## CoPtSi2Ti2 (R3m, rhombohedral), on the lattice of Ti2CoNiSi2
LAK results
electronic density of states near the Fermi level (within about 0.2 eV): 0.462 states/eV per atom

## Ni5Ti (Cmmm, orthorhombic), +1.5% biaxial strain in the (001) plane, other dimensions held
DFT (LDA) results
electronic density of states near the Fermi level (within about 0.2 eV): 1.078 states/eV per atom

## Al3Fe4Ge (P4/mmm, tetragonal)
DFT (LDA) results
electronic density of states near the Fermi level (within about 0.2 eV): 1.081 states/eV per atom
spin polarization around the Fermi energy: -26.82 %
largest single-site spin moment (m_max): 0.551 μB

## NbNi5 (F-43m, cubic), at 1.5 GPa
DFT-PBEsol results
electronic density of states near the Fermi level (within about 0.2 eV): 0.752 states/eV per atom

## Cu2CdSnSeTe3 (Cm), -3% uniaxial strain along [100]
DFT-PBEsol results
electronic density of states near the Fermi level (within about 0.2 eV): 0.060 states/eV per atom
strain energy per atom: 4.472 meV per atom
applied uniaxial stress (σ > 0 for tension): -1.678 GPa

## HgSnAs (C2)
OFR2 results
electronic density of states near the Fermi level (within about 0.2 eV): 0.382 states/eV per atom

## Sc6RuTe2 (P-62m), -2.25% uniaxial strain along [1-100]
vdW-DF-cx results
remark: doubtful: the cells may differ in a second way, such as a distortion that only some of them made, so their differences needn't come from the stated change
electronic density of states near the Fermi level (within about 0.2 eV): 0.972 states/eV per atom

## B5CSm (P4mm, tetragonal)
DFT-HSE06 results
electronic density of states near the Fermi level (within about 0.2 eV): 0.102 states/eV per atom
spin polarization around the Fermi energy: 6.16 %
largest single-site spin moment (m_max): 5.635 μB

## CrPdTe4 (P2/m, monoclinic)
vdW-DF-cx results
electronic density of states near the Fermi level (within about 0.2 eV): 0.427 states/eV per atom
spin polarization around the Fermi energy: 19.97 %
largest single-site spin moment (m_max): 3.038 μB

## AsCd4CsN2 (P4/mmm, tetragonal), on the lattice of CsZn4N2As
DFT-r2SCAN results
electronic density of states near the Fermi level (within about 0.2 eV): 0.121 states/eV per atom

## Hf2FeIr2NiAl2 (P-4m2)
DFT-r2SCAN results
electronic density of states near the Fermi level (within about 0.2 eV): 0.422 states/eV per atom
spin polarization around the Fermi energy: 36.08 %

## Co2SSe (I-42d, tetragonal)
DFT (LDA) results
electronic density of states near the Fermi level (within about 0.2 eV): 0.997 states/eV per atom

## CaMg6Pd (P4/mmm, tetragonal)
DFT-HSE06 results
electronic density of states near the Fermi level (within about 0.2 eV): 0.449 states/eV per atom

## Co4GeSi (P4/mmm, tetragonal)
DFT (LDA) results
electronic density of states near the Fermi level (within about 0.2 eV): 1.595 states/eV per atom
spin polarization around the Fermi energy: -34.51 %
largest single-site spin moment (m_max): 0.244 μB

## S2SiSnY4 (I-4m2, tetragonal)
DFT-PBEsol results
electronic density of states near the Fermi level (within about 0.2 eV): 0.251 states/eV per atom

## In3O (P6322)
MS0 results
electronic density of states near the Fermi level (within about 0.2 eV): 0.216 states/eV per atom